First-principles data

amorphous InZnO_x (In/Zn = 1/3), O atom (bonded to 1 In and 3 Zn at 2.00 to 2.16 Å), defect-free, melt-quenched sample 1 by HSE06 on r2SCAN geometries (remark: such values missed their lab check; a learned potential made the glass; the sign means little, as η is near 1) -> ¹⁷O C_Q 2.00 MHz
amorphous InGaZnO4 of low density (5.24 g/cm³), O atom (bonded to 2 In and 1 Ga at 1.82 to 2.14 Å), defect-free, quenched sample 3 by HSE06 on r2SCAN geometries (remark: such values missed their lab check; a learned potential made the glass) -> ¹⁷O C_Q 5.13 MHz
amorphous In-Ga oxide (In:Ga = 1:1), O atom (bonded to 3 In and 1 Ga; 3.45 Å from the defect) at interstitial H (charge +1; as a hydroxyl; nearest metals Ga at 2.4 Å, In at 2.6 Å, Ga at 2.9 Å, In at 3.0 Å and In at 3.2 Å) by r2SCAN meta-GGA (remark: such values missed their lab check; a learned potential made the glass) -> ¹⁷O C_Q -2.31 MHz, ηQ 0.60
amorphous In-Ga-Zn oxide (In:Ga:Zn = 4:2:3), O atom (bonded to 3 In and 1 Zn; 3.35 Å from the defect) at interstitial H (charge -1; as a hydroxyl; nearest metals In at 2.6 Å, In at 2.8 Å, Zn at 2.8 Å, In at 2.9 Å and Zn at 3.0 Å) by LAK on r2SCAN geometries (remark: such values missed their lab check; a learned potential made the glass; it may ionize in a larger cell; metals trap two of the electrons, and in HSE06 such forms are almost never as stable as charge +1) -> ¹⁷O C_Q 2.41 MHz
amorphous In-Ga-Zn oxide (In:Ga:Zn = 2:2:1), O atom (bonded to 2 In and 1 Zn at 1.93 to 2.09 Å), defect-free, quenched sample 3 by LAK on r2SCAN geometries (remark: such values missed their lab check; a learned potential made the glass) -> ¹⁷O C_Q 5.12 MHz
a-In–Ga–Zn–O with cation ratio In:Ga:Zn = 1:2:1, O atom (bonded to 2 In and 1 Ga at 1.86 to 2.08 Å), defect-free, melt-quenched sample 2 by HSE06 on r2SCAN geometries (remark: such values missed their lab check; a learned potential made the glass) -> ¹⁷O C_Q 4.83 MHz
amorphous In-Ga oxide (In:Ga = 1:5), O atom (bonded to 2 In and 2 Ga at 1.93 to 2.22 Å), defect-free, quenched sample 2 by HSE06 on r2SCAN geometries (remark: such values missed their lab check; a learned potential made the glass) -> ¹⁷O C_Q 3.88 MHz
amorphous Ga-Zn oxide (Ga:Zn = 1:1), O atom (bonded to 2 Ga and 1 Zn at 1.83 to 2.05 Å) (the higher in coupling of 2 such), defect-free, quenched sample 1 by HSE06 on r2SCAN geometries (remark: such values missed their lab check; a learned potential made the glass) -> ¹⁷O C_Q 6.26 MHz
a-In–Ga–Zn–O with cation ratio In:Ga:Zn = 3:1:1, O atom (bonded to 1 In, 1 Ga and 1 Zn; to 2 In and 2 Zn without the defect; 3.49 Å from the defect) at interstitial H (charge -1; as a hydroxyl; nearest metals Zn at 2.5 Å, Ga at 2.5 Å, Zn at 2.5 Å, In at 2.6 Å and In at 2.8 Å) by r2SCAN meta-GGA (remark: such values missed their lab check; a learned potential made the glass; it may ionize in a larger cell; metals trap two of the electrons, and in HSE06 such forms are almost never as stable as charge +1; includes a lasting rearrangement of the glass) -> ¹⁷O C_Q 4.51 MHz, ηQ 0.62
a-In–Ga–Zn–O with cation ratio In:Ga:Zn = 1:1:2, O atom (bonded to 1 Ga and 2 Zn; 2.71 Å from the defect) at an O vacancy holding one H (charge -1; as H on metal; the missing O was bonded to 1 In, 1 Ga and 2 Zn; nearest metals In at 1.7 Å, In at 2.1 Å, Zn at 2.2 Å, Ga at 2.7 Å and Zn at 3.2 Å) by LAK on r2SCAN geometries (remark: such values missed their lab check; a learned potential made the glass; metals trap two of the electrons, and in HSE06 such forms are almost never as stable as charge +1; includes a lasting rearrangement of the glass) -> ¹⁷O C_Q 5.06 MHz
a-In–Ga–Zn–O with cation ratio In:Ga:Zn = 3:1:2, O atom (bonded to 1 In, 1 Ga and 1 Zn at 1.82 to 2.26 Å), defect-free, melt-quenched sample 2 by LAK on r2SCAN geometries (remark: such values missed their lab check; a learned potential made the glass) -> ¹⁷O C_Q 3.70 MHz
a-In–Ga–Zn–O with cation ratio In:Ga:Zn = 10:1:1, O atom (bonded to 3 In; to 4 In without the defect; 3.00 Å from the defect) at an O vacancy (charge +2; the missing O was bonded to 2 In and 1 Ga; nearest metals In at 2.0 Å, In at 2.2 Å, Ga at 2.3 Å, In at 3.6 Å and Zn at 3.8 Å) by HSE06 on r2SCAN geometries (remark: such values missed their lab check; a learned potential made the glass; includes a lasting rearrangement of the glass) -> ¹⁷O C_Q 5.50 MHz